Compound  Symmetry  Method  Result  experiment
chalcopyrite copper indium ditelluride  -  r²SCAN+rVV10  volumetric mass density 6.04 g/cm³; cohesive energy of the solid 3.28 eV/atom  density = 6 g/cm³ (chalcopyrite), cohesive energy = 2.78 eV per atom (mass spectrometry)
Sc<sub>4</sub>TiN<sub>5</sub>  I4/mmm  DFT (r2SCAN)  volumetric mass density 4.52 g/cm³; signed distance to the hull of all other phases (positive above) 15 meV per atom; cohesive energy of the solid 6.60 eV/atom; DOS(E<sub>F</sub>) 0.15 per eV per atom  -
olivine-type lithium cobalt arsenate  -  r²SCAN+U  volumetric mass density 4.45 g/cm³; signed distance to the hull of all other phases (positive above) 6 meV per atom  -
MgWB  Cmcm  DFT (r2SCAN)  volumetric mass density 9.03 g/cm³; signed distance to the hull of all other phases (positive above) 134 meV per atom; DOS(E<sub>F</sub>) 0.31 per eV per atom  -